Simulation summary

Hf3GeO8 in P2/m, No. 10 by r2SCAN => calculated widest gap near the Fermi level 3.202 eV, calculated gap between filled and empty levels 3.202 eV
AuPt2Ba6 in P-31m, No. 162, Y on the Ba site (Y_{Ba}), site fraction 1/18 by PBEsol => density of states within about 0.4 eV of the Fermi level 0.682 states/eV per atom
AlGaSc3N5 in Imm2, No. 44 by SCAN+rVV10 => hole mass (harmonic mean over directions) 0.435 m_e
IrLi4O5 in I4/m, No. 87, (110) slab, t_film = 9.4 Å by PBEsol => surface energy 0.53 J/m²
Nb3Ti5C2N6 in Pm, No. 6, Hf on the Nb site (Hf_{Nb}) (next to 1 C and 5 N), site fraction 1/6 by r²SCAN+SOC => density of states within about 0.4 eV of the Fermi level 0.379 states/eV per atom
Cd2GeSe4 in I-42m, No. 121, (101) slab, t_film = 15.7 Å by HSE06 => surface energy 0.22 J/m²
Zr2SnPtSe8 in P3m1, neutral Se vacancy (site 1 of 8), 36-atom cell, from the pure elements by rev-vdW-DF2 (remark: doubtful: it includes the strain energy of another functional's geometry) => defect formation energy 3.14 eV
CrTa2S5Se in Cm, No. 8, P on the Se site (P_{Se}), site fraction 1/4 by HSE06+D3(BJ) (remark: doubtful: the cell isn't fully relaxed) => substitution energy 1.49 eV
Zn3Mg3S4Se2 in P3m1, No. 156 by HSE06 => energy of formation -1.21 eV per atom
In2AlCu2Ni2 in Amm2, No. 38 by HSE06 => calculated band gap 0.00 eV
Al5Rh4Ta in P4/mmm, No. 123, (110) slab, t_film = 8.3 Å by r2SCAN => surface energy 2.08 J/m²
CuCo3 in R-3m, No. 166, (11-20) slab, t_film = 7.4 Å by HSE06 => calculated band gap 0.00 eV
ZnPdNbTi in P4mm, No. 99 by PBEsol (remark: without LO-TO splitting) => top optical phonon 253 cm⁻¹
ZnNi4, film, in (110) orientation,, around 12 Å thick, {210} surface in the parent cubic setting, substitutional Co on the outermost Ni sites by HSE06 => net moment 0.77 μB per atom
LiBa2CuP2 in P-6m2, Cd substituting for Li, 1 in 4 by TASK => largest spin moment on one atom 0.072 μB
HfFe4Pt in F-43m, V substituting for Hf, 1 in 4 by rVV10 (remark: doubtful) => density of states within about 0.4 eV of the Fermi level 0.995 states/eV per atom, spin polarisation near the Fermi level -13.67 %, net spin moment of the cell 27.9 μB, largest spin moment on one atom 1.892 μB